Computed values

Compound & Space group & System & expt. & Method & Remark & Result \\
\hline
Li3VSe4 & P-43m & - & - & DFT (r2SCAN) & - & lattice constant a 6.152 Å; density 2.765 g/cm³; mean distance to the nearest neighbour 2.387 Å \\
rhombohedral MgY$_2$SiO$_6$ & R$\bar{3}$ & - & - & BEEF-vdW & - & volume 11 Å³/atom \\
hexagonal La$_2$Cu$_2$GeSn & P$\bar{6}$m2 & - & - & PET-OMAD-S (machine-learned potential) & - & volume 22 Å³/atom \\
cubic strontium fluoride & Fm$\bar{3}$m & - & - & DFT (r2SCAN) & - & highest zone-centre vibration of the computed cell 355.3 cm⁻¹ \\
monoclinic InGaSe$_2$I$_2$ & Cm & +1.5% (010) biaxial strain & - & r2SCAN+D3(BJ) & without LO-TO splitting & highest zone-center phonon frequency 263 cm-1 \\
orthorhombic BaCd$_2$S$_3$ & Immm & - & - & PET-OMat-S (machine-learned potential) & - & formation energy -1.0 eV/atom \\
trigonal ZrNbCSn & P$\bar{3}$m1 & - & - & hybrid DFT (HSE06) & - & formation energy -0.7 eV/atom \\
monoclinic SbNO & Cc & +0.5% (001) biaxial strain & - & PET-OMat-S (machine-learned potential) & - & lowest optical phonon at the zone centre (negative if imaginary) 140.3 cm⁻¹ \\
Zr2AuZn & Pmm2 & - & - & HSE12s+SOC & - & density of states within about 0.2 eV of the Fermi level 0.807 states/eV per atom; mean Fermi velocity 3.080 10⁵ m/s \\
3R-molybdenum diselenide & - & uniaxial strain ε = -1.6% along [0001] & unstrained MoSe2 (P63/mmc): smallest direct gap 1.55 eV (single crystal, 300 K, A exciton transition energy, exciton binding not added, piezoreflectance) & HSE06+D3(BJ) & - & calculated smallest direct gap 1.895 eV \\
HfTa2 & P-6m2 & on the lattice of HfZr2 & - & rev-vdW-DF2 & - & density of states within about 0.2 eV of the Fermi level 1.257 states/eV per atom; mean Fermi velocity 3.302 10⁵ m/s \\
KYS2 & P-3m1 & on the lattice of KBiS2 & - & HSE06+BSE & - & binding energy of the lowest direct exciton 0.627 eV; energy of the lowest bright exciton 3.517 eV; onset of strong absorption (10 per μm) 3.400 eV; reflectance at 589 nm 16.71 %; refractive index at 589 nm 2.383 \\
NiSi & Fm-3m & - & - & BEEF-vdW & - & density of states within about 0.2 eV of the Fermi level 0.593 states/eV per atom; mean Fermi velocity 8.044 10⁵ m/s; energy relative to the Pnma structure 506.3 meV/atom \\
rhombohedral GaZrCN & R3m & - & - & hybrid DFT (HSE06) & - & volume 13 Å³/atom \\
tetragonal cesium magnesium lead telluride (Cs2MgPbTe4) & I-42m, no. 121 & - & - & DFT (r2SCAN) & - & calculated band gap 0.6 eV \\
orthorhombic HfSnGe$_2$O$_8$ & Cmmm & - & - & r2SCAN0 & - & calculated band gap 4.9 eV \\